Calculated properties

Cl-terminated m-HfO2(-111) (9.2 Cl nm⁻²), reaction Hf* + Cl* + Hacac(g) → Hf(acac)* + HCl(g) at a top Hf atom (originally bonded to 4 O and 3 Cl), A = 1.31 nm² per surface cell by r2SCAN+rVV10 (remark: not checked against measurements; includes the strain of a crowded layer; may include a rearrangement of the surface) => ΔE of ligand uptake -1.09 eV
HfSiO4 in I41/amd, Mg on Hf's site by r2SCAN => Q_Bader(Mg), q = 0 1.79 e, Q_Bader(Mg), q = -2 1.80 e
hexagonal gallium(III) nitride, O at the N position next to Ge at the Ga position (ON–GeGa), most stable configuration of each charge state by DD-r2SCAN (remark: the pair may not be bound; not checked against measurements) => relaxation volume at charge +2, Fermi level at the top of the valence band 1.0 Å^3, V_rel (q = +2, EF = CBM) 13.1 Å^3, change in formation energy per unit tensile biaxial strain in the (001) plane for charge state +2 with the Fermi level at the valence band maximum -83 meV/%, slope of defect formation energy vs. tensile strain, uniaxial stress along [100], charge +2, Fermi level at the valence band edge -28 meV/%
amorphous InGaZnO4 (cooled at 270 K/ps), Ga atom (neighbours O at 1.87, 1.88 and 1.91 Å; H at 1.52 Å; nearest metal Ga at 2.89 Å; 1.52 Å from the defect) at interstitial H (charge -1; as H on metal; nearest metals Ga at 1.5 Å, Zn at 2.5 Å, In at 2.6 Å, Zn at 2.9 Å and In at 3.3 Å) by r2SCAN ΔSCF (remark: not checked against measurements; a learned potential made the glass; usually not the lowest form at this charge; without the cell's charged background, about 0.2 eV higher per unit of positive charge) => Ga 2p BE shift vs. mean Ga BE of the defect-free film -0.15 eV
Si(001)-(2×1) with SB steps having rebonded edges and Cl passivation away from the reaction site, reaction Cl* + H* → HCl(g) (recombinative desorption) at two neighbouring rebonded atoms at a step's foot (Si-Cl and Ge-H), lateral cell area of 4.73 nm² by HSE06-D3(BJ)//r2SCAN+rVV10 with a CCSD(T) cluster correction (remark: not checked against measurements) => pre-desorption reaction energy (to adsorbed products) 2.41 eV
gaseous SiBrI2, name: bromodiiodosilyl radical by binary-encounter-Bethe (BEB) theory on Hartree-Fock orbitals with an ωB97M-V threshold (remark: not checked against measurements) => peak electron-impact total ionization cross section (TICS) 17.1 Å², electron energy at the ionization cross section maximum 56 eV
Ge segregated at the Σ3 (111)[1-10] symmetric tilt grain boundary in fcc Cu, A = 0.66 nm² per solute by RPBE (remark: the same calculation in r2SCAN missed its lab check) => segregation energy at the preferred site with respect to the substitutional position in bulk Cu (negative = exothermic) 0.00 eV
gaseous InMe3(SMe2)⁻, doublet, in loosely held pieces, anion of: (dimethyl sulfide)trimethylindium by ωB97X-D3(BJ) (remark: the ion is at best metastable) => charge on the In atom from Hirshfeld population analysis (HPA) 0.09 e, Hirshfeld atomic spin population of indium 0.74
H-covered Si(001)-2×1, strained by +3.0% in its plane, reaction H(g) + H* → H2(g) (abstraction by a radical) at a surface Si atom, 2.51 nm² cell by HSE06-D3(BJ)//r2SCAN+rVV10 with a ωB97M-V cluster correction (remark: not checked against measurements) => E(separated products) − E(separated reactants) -1.08 eV, pre-desorption reaction energy, from separated reactants to adsorbed products -1.10 eV, energy required to desorb the gaseous product 0.03 eV
(Y,Sc):Hf0.5Zr0.5O2, tetragonal P42/nmc, 3.12% Y plus 3.12% Sc cation-site substitution with compensating vacancies on 1.56% of O sites, zero pressure, one Hf15Zr15YScO63 SQS by r2SCAN+rVV10 => volume per cation site 33.27 Å^3
IrF adsorbed on C-precovered Ir(111) with 3.9 C atoms per nm², lateral cell area: 1.03 nm² by r2SCAN+rVV10//rev-vdW-DF2 (remark: the same calculation in rev-vdW-DF2 missed its lab check on clean surfaces; the search may have missed a lower arrangement of the layer) => E_f [reference phases: Ir(s), HF(g), H2(g)] 0.64 eV, change in E_ads with respect to the pristine surface (positive = less strongly bound) -0.02 eV
Pt(CH3)2(CO)2(a) + H(a) → Pt(CH3)(CO)2(a) + CH4(a) step at the silicon-terminated (011) plane of PtSi (indexed with b < a < c) by harmonic transition-state theory on r2SCAN+rVV10//rev-vdW-DF2 (remark: the same calculation in rev-vdW-DF2 missed its lab check on barriers) => log10 of the forward reaction rate per site in s⁻¹ at unit coverages and 200 °C 0.6, log10 of the forward reaction rate per site in s⁻¹ at unit coverages and 300 °C 2.9, log10 of the forward reaction rate per site in s⁻¹ at unit coverages and 400 °C 4.4, base-10 logarithm of the per-site reverse rate constant in s⁻¹ at 300 °C and unit coverages -1.5
free pair of neutral hydrogen and cadmium atoms, lowest state found, referenced to the free atoms by scalar-relativistic LDA (remark: not checked against measurements) => interatomic potential energy U(r) at r = 0.05 Å 9011.8 eV, interatomic potential energy U(r) at r = 0.07 Å 5628.6 eV, interatomic potential energy U(r) at r = 0.1 Å 3274.2 eV, interatomic potential energy U(r) at r = 0.125 Å 2262.2 eV, interatomic potential energy U(r) at r = 0.15 Å 1643.8 eV, interatomic potential energy U(r) at r = 0.2 Å 971.6 eV
single Ni atom on free-standing monolayer 1H-MoSe2 with a V_MoSe3 vacancy complex (one Mo and three neighbouring Se, cut from the upper face), adsorbed from above, 77-atom sheet supercell by HSE06+rVV10 on r2SCAN+rVV10 geometries => E_HOMO − E_vac (atom side) -5.59 eV, lowest unoccupied level relative to vacuum on the atom side -4.76 eV
gas-phase fragmentation of the AsH2(SiH3)⁻ anion to H⁻ and neutral AsH(SiH3) by ωB97M-V//ωB97X-D3(BJ) (remark: not checked against measurements; the ion is at best metastable) => reaction energy for dissociation at 0 K 1.87 eV
hydroxylated α-Al2O3(0001) (15.3 bridging OH/nm²), P atom (in F4P; bonded to 4 F, and to O of the surface) of reacted PF5 (split into F4HOP (with OH from the slab, with no bond to the surface) and F (on Al)), areal coverage of 0.73 per square nanometer by r2SCAN+rVV10 (remark: other products may be lower) => smallest bond length d(P–F) 1.55 Å, distance from P to its farthest bonded F neighbor 1.64 Å, P(adsorbate)-O(surface) bond distance 1.54 Å, height along the surface normal, measured from the adsorbate-free slab's topmost heavy atom 3.1 Å
bare Mo(110), MoCl5 adsorbed on a full inhibitor layer of trimethoxy(phenyl)silane (bound by SiPh(OMe)3 → SiC9H13O3* + ½ H2; 1.3 per nm²), 1.54 nm² cell by r2SCAN+rVV10 (remark: not checked against measurements) => E_ads of the molecule (negative = bound) -4.23 eV
non-polar orthorhombic (Pbcn) HfO2 with Ba on 6.25% of the cation sites and compensating vacancies on 3.12% of the O sites, stress-free, one quasi-random Hf30Ba2O62 cell by HSE06 on r2SCAN+rVV10 geometries (remark: not checked against measurements) => E − E_Pca2_1 24.6 meV per formula unit
Si2N2O in Cmc21, vacancy of N, charge -2, spin 1/2, about C1 symmetry, nucleus: N with 3 Si at 1.70 to 1.80 Å, 3.88 Å from the atom with the most spin by DD-PBE0 on HSE06 geometries => ¹⁴N isotropic hyperfine coupling constant 27.2 MHz, b(¹⁴N) in A∥ = a + 2b 1.56 MHz, quadrupolar coupling constant CQ for nitrogen-14 -2.21 MHz, site spin magnetisation (Voronoi-cell integration) 0.047 electrons
missing O atom with 2 H atoms added, near the boundary of amorphous Al2O3 on amorphous In3GaZn2O8, in the amorphous Al2O3, 0.4 Å away from interface 2 by HSE06 (remark: one site in one model; a nearby site is lower; a lower state of another sort isn't counted; includes a wider rearrangement of the stack; a lower structure may be missing; the passivant doesn't stay bonded at the defect; the defect moves or rebonds away from this site; its depth differs with its charge; not checked against measurements) => passivation energy gain relative to 2 free H atoms (positive = bound), for the Fermi level at EV in a-In3GaZn2O8 8.96 eV, energy released on binding 2 free H atoms, for EF at mid-gap of amorphous In3GaZn2O8 6.69 eV
short-circuited SrRuO3/BaTiO3/SrRuO3 (001) capacitor with a tetragonal P4mm film and SrO-terminated electrodes, 21 cation planes thick, ending in TiO2, cubic perovskite SrRuO3 strained to fit the film, abrupt single-domain model, planes counted from the interface that the polarization points away from by r2SCAN+rVV10 (remark: not checked against measurements) => DOS at the Fermi level in cation layer 13 1.3e-06 per eV per cation, DOS at the Fermi level in cation layer 14 1.1e-07 per eV per cation, DOS at the Fermi level in cation layer 15 1.9e-05 per eV per cation, DOS at the Fermi level in cation layer 16 1.7e-06 per eV per cation, DOS at the Fermi level in cation layer 17 0.00028 per eV per cation, DOS at the Fermi level in cation layer 18 3e-05 per eV per cation
amorphous In-Ga-Zn oxide (In:Ga:Zn = 10:1:1), O atom (bonded to 3 In at 2.07 to 2.08 Å), defect-free, quenched sample 2 by r2SCAN (remark: such values missed their lab check; a learned potential made the glass) => ¹⁷O quadrupolar coupling constant C_Q 5.70 MHz, ηQ 0.19
SiO2 on 3C-SiC(001), C atom (bonded to 4 Si at 1.88 to 1.89 Å; 6.1 Å into the 3C-SiC from the interface) in a stack by HSE06 (remark: one small model of the interface) => ground-state intrinsic atomic orbital charge q_IAO of C -1.05 e
hafnium disilicide in Cmcm, 0.2 at% Si above stoichiometry by PBEsol + transition-state theory with r2SCAN vibrations (remark: the same calculation in r2SCAN missed its lab check on diffusion in compounds; a lower path may exist) => Ea of Hf net-transport diffusivity (not tracer) at 300 °C, ∥ c 3.67 eV, log10 D_Hf (cm²/s) at 100 °C, ∥ c, net transport, not tracer -51.4, log10 D_Hf (cm²/s) at 300 °C, ∥ c, net transport, not tracer -34.1, log10 D_Hf (cm²/s) at 400 °C, ∥ c, net transport, not tracer -29.3
*RhCl(PF3)2 + *Al → *Rh(PF3)2 + *AlCl on Rh(111) by r2SCAN+rVV10//rev-vdW-DF2 (remark: the same calculation in rev-vdW-DF2 missed its lab check; the slab's lower magnetic state isn't used) => ΔE‡ from the separately adsorbed reactants 0.27 eV
O vacancy near the interface of orthorhombic Hf0.5Zr0.5O2(100) on amorphous SiO2, 0.4 Å into the orthorhombic Hf0.5Zr0.5O2 from interface 2, at a site bonded to 1 Hf + 1 Zr, Fermi level at the VBM of orthorhombic Hf0.5Zr0.5O2, against O2 molecules by HSE06 (remark: one site in one model; not checked against measurements) => ΔHf (q = +2) -2.83 eV, ΔHf (q = +1) 1.83 eV, ΔHf (q = 0) 6.35 eV
amorphous oxide with a metal composition of In:Ga:Zn = 2:1:1, O atom (bonded to 2 In and 2 Ga; 3.06 Å from the defect) at interstitial H (charge +1; as a hydroxyl; nearest metals In at 2.5 Å, Ga at 2.7 Å, In at 2.7 Å, In at 2.8 Å and In at 3.1 Å) by r2SCAN (remark: not checked against measurements; a learned potential made the glass; without the cell's charged background, about 0.2 eV higher per unit of positive charge; with the core hole its sign may differ) => initial-state oxygen 1s core-electron binding energy minus its mean value in the film without defects 0.38 eV, initial-state O 1s core-level shift (CLS) from the same atom's binding energy in the pristine structure 0.09 eV
gas-phase reaction CH3NC(CH3)NCO → CH3C(N)NCO + CH3 by r2SCAN-D4//PBE0-D3(BJ) (remark: not checked against measurements) => heat of reaction, ΔH, at 298 K 305.1 kJ mol⁻¹
non-crystalline SiC hydrogenated to 42 at.% H (cell formula Si40C44H60), one Kr atom, at the bottleneck in one periodic cell, closest contact 2.28 Å between Kr of the gas and H of the glass, opening centred 1.42 Å from the nearest atom of the undisturbed structure by rev-vdW-DF2 on r2SCAN+rVV10 geometries (remark: not checked against measurements; the glass is a bond-switching model) => energy barrier for permeation from the gas phase to the highest saddle point on the most favourable path through the glass 3.15 eV, migration barrier from the lowest-energy site to the highest saddle point on the most favorable path through the glass 2.40 eV
Al2Lu in Fd-3m, Lu_Al–V_Al defect complex by r2SCAN (remark: not checked against measurements) => ΔVm 7.3 Å^3, Vineyard attempt frequency 3.2 THz, imaginary mode frequency at the transition state (absolute value) 4.3 THz
β-trisilicon tetranitride, Ge at the N position (GeN), charge 0, spin 1/2, on the N site with 3 Si at a mean 1.73 Å, about C3h symmetry, nucleus: Si with 4 N at 1.71 to 1.74 Å, 4.4 Å from the atom with the most spin, mean of 6 alike by HSE06 (remark: this charge is never the stable one; the isotropic part lacks core polarization) => ²⁹Si A-tensor principal component of least magnitude -3.61 MHz, ²⁹Si hyperfine parameter A2 (principal values ordered by magnitude) -3.73 MHz, largest-magnitude principal value of the ²⁹Si hyperfine tensor -5.10 MHz
Ru(CH2CHCHCH2)(CO)3(a) → Ru(CH2CHCHCH)(CO)3(a) + H(a) on the Ru(0001) facet by harmonic transition-state theory on RPBE//rev-vdW-DF2 => log₁₀ of the forward rate constant kf (s⁻¹) at 200 °C 10.8, log₁₀ of the forward rate constant kf (s⁻¹) at 300 °C 11.3, log₁₀ of the forward rate constant kf (s⁻¹) at 400 °C 11.6, base-10 logarithm of the per-site reverse rate constant in s⁻¹ at 300 °C and unit coverages 7.7, log10 of the reactive sticking coefficient at 300 °C 0.0